First-principles data

compound, symmetry, system, functional, remark, result
VTiW2O8, No. 35, -, DFT-LDA, -, density of states within about 0.4 eV of the Fermi level 0.411 states/eV per atom
Pb2ZrBa3O9, No. 123, -, DFT-LDA, doubtful, density of states within about 0.4 eV of the Fermi level 0.046 states/eV per atom
AlVHfC, No. 164, P-3m1 atomic arrangement with 0% mixed pairs, vdW-DF-cx, -, density of states within about 0.4 eV of the Fermi level 0.489 states/eV per atom
Hf2Zr3TiN6, Cm, +1% biaxial strain in the (001) plane, GGA-PBEsol, -, "density of states within about 0.4 eV of the Fermi level 0.354 states/eV per atom; energy relative to the unstrained cell 3.733 meV/atom; mean in-plane stress, positive in tension 5.387 GPa"
La2MoAl8, P4/mmm, -, GGA-PBE, -, density of states within about 0.4 eV of the Fermi level 0.609 states/eV per atom
SnTiTe4, No. 164, -, GGA-PBE, -, density of states within about 0.4 eV of the Fermi level 0.571 states/eV per atom
ReMo2HfS8, No. 156, -, PBE+D3(BJ), -, density of states within about 0.4 eV of the Fermi level 0.265 states/eV per atom; spin polarisation near the Fermi level 14.52 %; largest spin moment on one atom 0.397 μB
Hg5In3O4, No. 8, -, GGA-PBEsol, -, density of states within about 0.4 eV of the Fermi level 0.262 states/eV per atom
Co3N4, No. 227, -, GGA-PBEsol, -, density of states within about 0.4 eV of the Fermi level 0.772 states/eV per atom
TaSiCSn, No. 156, -, WC, -, density of states within about 0.4 eV of the Fermi level 0.674 states/eV per atom
TaSi5C6, No. 156, -, GGA-PBE, -, density of states within about 0.4 eV of the Fermi level 0.212 states/eV per atom
NbTa5N6, No. 8, [010] axis strained uniaxially by -3%, r2SCAN meta-GGA, doubtful, density of states within about 0.4 eV of the Fermi level 0.100 states/eV per atom